Simulation summary

crystal	space group	system	method	remark	result
ordered Cd0.25Hg0.75Se	Cm, no. 8	-	DFT-PBEsol	-	average volume per atom 28.7 Å³ per atom
lanthanum indium sulfide (La3InS)	Pm-3m, no. 221	-	SCAN	-	average volume per atom 33.1 Å³ per atom
niobium tungsten titanium carbide (NbWTiC3)	P3m1, no. 156	-	WC	-	electronic density of states near the Fermi level (within about 0.2 eV) 0.493 states/eV per atom
CoNiZn2 intermetallic	P4/mmm, no. 123	-	OFR2	-	average volume per atom 11.3 Å³ per atom
sodium rhodium sulfide (NaRhS2)	P-3m1, no. 164	-	WC	doubtful: it includes the strain energy of another functional's geometry	E_f -0.82 eV/atom
CaAlLaGa	F-43m	-	DFT-PBEsol	-	C44 48.99 GPa; direction-averaged Drude plasma frequency 4.411 eV; directionally averaged resistivity–mean free path product 13.02 10⁻¹⁶ Ω m²; Poisson's ratio (Voigt–Reuss–Hill average) 0.233; speed of sound (longitudinal, polycrystalline) 4.457 km s⁻¹; speed of sound (shear waves, polycrystal) 2.629 km s⁻¹
ordered Cs0.5Rb2.5AuBr2	C2/m, no. 12	-1.5% biaxial strain in the (001) plane, other dimensions held	DSH+SOC	-	theoretical band-gap energy 4.73 eV
SrCaAuAl	Amm2	on the lattice of SrCaAuZn	r2SCAN+SOC	-	theoretical band-gap energy 0.00 eV
iron silicide (FeSi)	Pm-3m, no. 221	+3% biaxial strain in the (001) plane, other dimensions held	HISS	-	strain energy per atom 39.88 meV/atom; avg. in-plane stress (+ = tension) 20.55 GPa
C1 Ge3 Si3 Zr1	Pmm2, no. 25	-	HSEsol	without LO-TO splitting	maximum zone-center phonon frequency (no LO-TO splitting) 724 1/cm
yttrium aluminum silicide (Y2AlSi2)	Immm, no. 71	-	DFT-HSE06	without LO-TO splitting	maximum zone-center phonon frequency (no LO-TO splitting) 386 1/cm
Br2 Cl1 K1	R-3m, no. 166	-	DFT-r2SCAN	-	theoretical band-gap energy 2.29 eV
ordered Sr0.5Ca0.5HfN2	P4mm, no. 99	-	DFT-HSE06	-	mass density 6.927 g cm⁻³; ⟨dNN⟩ 2.135 Å; lattice constant a 3.979 Å; c 8.186 Å; mean distance d_avg of the 5 nearest atoms from the Hf site 2.112 Å
ordered Na2Se0.25S0.75	Pm-3m, no. 221	-	DFT-PBEsol	-	electron effective mass 0.27 m_e
B1 In1 P1 Sb1	Pmm2, no. 25	-	PET-OMAD-S (machine-learned potential)	without LO-TO splitting	maximum zone-center phonon frequency (no LO-TO splitting) 762 1/cm
silver erbium telluride (AgErTe2)	R-3m, no. 166	-	HISS	-	average volume per atom 29.1 Å³ per atom